| crystal | symmetry | system | theory | CBM depth below vacuum [eV] |
|---|---|---|---|---|
| CdZnO2 | Pna21 | (010) surface, 6.9 Å film | r²SCAN+D3(BJ)-ATM | 4.8 |